1. surface reaction Si3H8* → SiH3SiH2SiH2* + H* over PtSi(011), Si-terminated, axes b < a < c, with a preadsorbed Cl density of 6.3 per nm², 1.58 nm² surface supercell: r²SCAN+rVV10//rev-vdW-DF2 (remark: the same calculation in rev-vdW-DF2 missed its lab check on clean surfaces' barriers; the surface itself rearranges; it binds differently on the clean surface) transition-state energy relative to that on the clean surface, both referenced to the gas phase 0.81 eV
2. SiH2I2* dissociation to SiHI2* + H* on the Ru/Si termination of CsCl-type RuSi(110), Cl-precovered at 7.2 nm⁻², 0.97 nm² surface supercell: RPBE//rev-vdW-DF2 (remark: the surface itself rearranges; the layer rearranges into a higher form than its reference, and a lower one may exist; it binds differently on the clean surface; the clean surface's value is doubtful) transition-state energy relative to that on the clean surface, both referenced to the gas phase 2.59 eV
3. reaction AlH3(N(CH3)3)* → AlH2(N(CH3)3)* + H* on Rh(111) precovered with 1.3 hfac per nm², 1.57 nm² cell, hfac: hexafluoroacetylacetonate: r²SCAN+rVV10//rev-vdW-DF2 (remark: the same calculation in rev-vdW-DF2 missed its lab check on clean surfaces' barriers; the slab's lower magnetic state isn't used; the clean surface's value is doubtful; the clean surface's cell may differ in width) transition-state energy relative to that on the clean surface, both referenced to the gas phase -0.54 eV
4. reaction Ru(acac)3* → Ru(acac)2* + acac* on Al-terminated RuAl(100) precovered with 2.5 CH3 per nm², 1.61 nm² cell, acac: acetylacetonate: optB88-vdW//rev-vdW-DF2 (remark: the same calculation in rev-vdW-DF2 missed its lab check on clean surfaces' barriers; the clean surface's value is doubtful; DFT didn't follow the whole path) transition-state energy relative to that on the clean surface, both referenced to the gas phase -0.62 eV
5. reaction N2H4* → 2 NH2* on Ru(10-15) precovered with 1.2 dmbd per nm², 1.69 nm² cell, dmbd: 2,3-dimethylbutadiene: RPBE//rev-vdW-DF2 (remark: the clean surface's cell may differ in width) transition-state energy relative to that on the clean surface, both referenced to the gas phase 0.37 eV
6. H2O2(ads) → 2 OH(ads) on Ir(111) with 9.7 preadsorbed O atoms per nm², 1.03 nm² surface supercell: optB88-vdW//rev-vdW-DF2 (remark: the same calculation in rev-vdW-DF2 missed its lab check on clean surfaces' barriers; a structure isn't fully relaxed; the layer rearranges into a higher form than its reference, and a lower one may exist; the search may have missed a lower arrangement of the layer) transition-state energy relative to that on the clean surface, both referenced to the gas phase 0.39 eV
7. the reaction Si2H6* → 2 SiH3* on Si-terminated NbSi2(10-12) precovered with 9.1 Cl per nm², 1.53 nm² cell: optB88-vdW//rev-vdW-DF2 (remark: the same calculation in rev-vdW-DF2 missed its lab check on clean surfaces' barriers; the layer has a lower arrangement that the search missed; the surface itself rearranges; counts from the reactant's rearranged layer; the top may be too high, as its layer is in a higher form than the reactant's; the search may have missed a lower arrangement of the layer; may include a further rebuilding of the surface; getting through the layer probably has a higher barrier; only an estimate, as no saddle converged; it binds differently on the clean surface; the clean surface's value is doubtful) transition-state energy relative to that on the clean surface, both referenced to the gas phase 1.74 eV
8. HCOOH* dissociation to HCO* + OH* on Mo(321) with 1.8 acac/nm² preadsorbed, 1.67 nm² cell, acac: acetylacetonate: RPBE//rev-vdW-DF2 (remark: the layer has a lower arrangement that the search missed; the clean surface's cell may differ in width) transition-state energy relative to that on the clean surface, both referenced to the gas phase 0.19 eV